Simulation summary

ordered CoPTe0.75Se0.25 (#7) by SOGGA -> enthalpy of formation -0.5 eV per atom
Ta-Ir compound Ta3Ir5 (#55) by BEEF-vdW (remark: doubtful: it includes the strain energy of another functional's geometry) -> enthalpy of formation -0.6 eV per atom
Lu3ScC3 (lutetium scandium carbide) (#9) by r2SCAN+SOC (remark: doubtful: it includes the strain energy of another functional's geometry) -> enthalpy of formation -0.6 eV per atom
ordered HfTe1.5Se1.5 (#6) by r2SCAN+D3(BJ) -> enthalpy of formation -0.9 eV per atom
Y-Ru-In compound Y2RuIn3 (#194) by OFR2 (remark: doubtful: it includes the strain energy of another functional's geometry) -> enthalpy of formation -0.5 eV per atom
Cr2Ga2SeS5 (Cm) by rev-vdW-DF2 -> enthalpy of formation -0.7 eV per atom
Fe2AlSi (P4/mmm) by optB86b-vdW (remark: doubtful: it includes the strain energy of another functional's geometry) -> enthalpy of formation -0.5 eV per atom
FeNi6 (Immm) by MS-PBEl (remark: doubtful: it includes the strain energy of another functional's geometry) -> enthalpy of formation 0.0 eV per atom
Ca-Pt-Au compound Ca4PtAu (#15) by DFT (r2SCAN) -> enthalpy of formation -0.7 eV per atom
Cd3SnSe4 (cadmium tin selenide) (#121) by DFT (PBEsol) -> enthalpy of formation -0.4 eV per atom
Ru-Rh-Co-Al compound Ru3Rh2CoAl6 (#71) by DFT (PBEsol) -> enthalpy of formation -0.8 eV per atom
SrRuSi2 (strontium ruthenium silicide) (#11) by DFT (r2SCAN) -> enthalpy of formation -0.6 eV per atom